Simulation summary

ZnAuAs (space group F-43m) by r2SCAN => energy of formation 0.08 eV per atom
TiTaC (space group P3m1) by BLYP+SOC => energy of formation -0.63 eV per atom
Al3P2As (space group P3m1) by PET-OMAD-S (machine-learned potential) => energy of formation -0.52 eV per atom
LiMg2P2 (space group I4/mmm) by MACE-MPA-0 (machine-learned potential) => energy of formation -0.42 eV per atom
Al5TaNbTi (space group P4/mmm) by r2SCAN => energy of formation -0.39 eV per atom
NbW2Ta (space group F-43m) by PET-OMAD-S (machine-learned potential) => energy of formation -0.05 eV per atom
Mo2SbP (space group P-6m2) by PET-MAD-S 1.6 (machine-learned potential) => energy of formation -0.22 eV per atom
WTaN2 (space group Imm2) by WC (remark: doubtful: it includes the strain energy of another functional's geometry) => energy of formation -0.83 eV per atom
CaAgTeF (space group P4/nmm) by r2SCAN (remark: doubtful: it includes the strain energy of another functional's geometry) => energy of formation -2.06 eV per atom
half-Heusler SnCoV by PET-OMat-S (machine-learned potential) => energy of formation -0.13 eV per atom
V3Nb (space group Fm-3m) by PET-OMAD-S (machine-learned potential) => energy of formation 0.05 eV per atom
AlScN2 (space group P3m1) by PBEsol => energy of formation -1.55 eV per atom